Ga-Zn-O in the amorphous phase (Ga:Zn at. ratio 2:1), O atom (bonded to 2 Ga and 1 Zn; 3.73 Å from the defect) at an O vacancy holding two H (charge 0; as two H on metals; the missing O was bonded to 2 Ga and 1 Zn; nearest metals Ga at 1.7 Å, Ga at 1.9 Å, Zn at 2.0 Å, Zn at 3.0 Å and Ga at 3.1 Å) | LAK on r²SCAN geometries (remark: such values missed their lab check; a learned potential made the glass) | oxygen-17 quadrupolar coupling C_Q: 5.01 MHz
amorphous In-Ga-Zn oxide (In:Ga:Zn = 3:2:1), O atom (bonded to 2 In, 1 Ga and 1 Zn; 3.05 Å from the defect) at an O vacancy holding one H (charge +1; as H on metal; the missing O was bonded to 1 In and 2 Ga; nearest metals Ga at 1.7 Å, Ga at 2.1 Å, In at 2.5 Å, Ga at 3.0 Å and Zn at 3.6 Å) | LAK on r²SCAN geometries (remark: such values missed their lab check; a learned potential made the glass; the sign means little, as η is near 1) | oxygen-17 quadrupolar coupling C_Q: -1.84 MHz
amorphous 1:3:2 indium-gallium-zinc oxide, O atom (bonded to 1 Ga and 2 Zn; 3.47 Å from the defect) at interstitial H (charge -1; as a hydroxyl; nearest metals Zn at 2.4 Å, Ga at 2.4 Å, In at 2.7 Å, Zn at 2.8 Å and Zn at 2.8 Å) | r2SCAN meta-GGA (remark: such values missed their lab check; a learned potential made the glass; metals trap two of the electrons, and in HSE06 such forms are almost never as stable as charge +1) | oxygen-17 quadrupolar coupling C_Q: -2.81 MHz | electric field gradient asymmetry parameter: 0.83
a-InGaZnO4 obtained at a quenching rate of 3 K ps⁻¹, O atom (bonded to 1 In, 1 Ga and 2 Zn; 2.55 Å from the defect) at an O vacancy (charge +2; the missing O was bonded to 2 Ga and 2 Zn; nearest metals Ga at 2.1 Å, Zn at 2.2 Å, Zn at 2.3 Å, Ga at 2.4 Å and In at 3.4 Å) | LAK on r²SCAN geometries (remark: such values missed their lab check; a learned potential made the glass) | oxygen-17 quadrupolar coupling C_Q: -3.45 MHz
amorphous In-Ga-Zn oxide (In:Ga:Zn = 2:1:3), O atom (neighbours Zn at 2.03 Å (which has 4 O), In at 2.10 Å (5 O), Zn at 2.17 Å (5 O), In at 2.17 Å (6 O); 3.36 Å from the defect) at an O vacancy (charge 0; the missing O was bonded to 2 In and 2 Zn; nearest metals Zn at 1.4 Å, In at 1.8 Å, Zn at 1.9 Å, In at 2.5 Å and In at 3.5 Å) | HSE06 on r²SCAN geometries (remark: such values missed their lab check; a learned potential made the glass) | oxygen-17 quadrupolar coupling C_Q: 2.10 MHz | electric field gradient asymmetry parameter: 0.57
amorphous In-Zn oxide (In:Zn = 1:1), O atom (bonded to 2 In and 2 Zn; 3.63 Å from the defect) at an O vacancy (charge 0; the missing O was bonded to 1 In and 3 Zn; nearest metals In at 1.5 Å, Zn at 1.9 Å, Zn at 2.2 Å, Zn at 2.9 Å and Zn at 3.3 Å) | HSE06 on r²SCAN geometries (remark: such values missed their lab check; a learned potential made the glass) | oxygen-17 quadrupolar coupling C_Q: -1.19 MHz
amorphous 2:3:1 indium-gallium-zinc oxide, O atom (bonded to 2 In and 2 Ga at 1.91 to 2.26 Å), defect-free, melt-quenched sample 4 | r²SCAN with semicore states (remark: such values missed their lab check; a learned potential made the glass) | oxygen-17 quadrupolar coupling C_Q: 2.65 MHz
amorphous In2O3 (a-In2O3), O atom (bonded to 4 In at 2.08 to 2.58 Å), defect-free, melt-quenched sample 5 | LAK on r²SCAN geometries (remark: such values missed their lab check; a learned potential made the glass) | oxygen-17 quadrupolar coupling C_Q: 4.26 MHz